Simulation summary

KNaSb₂O₆ (space group R3, #146) by r²SCAN+D3(BJ) (remark: doubtful: it includes the strain energy of another functional's geometry) => ΔH_mix relative to NaSbO₃ (R3̄) and KSbO₃ (R3̄) 23.29 meV/atom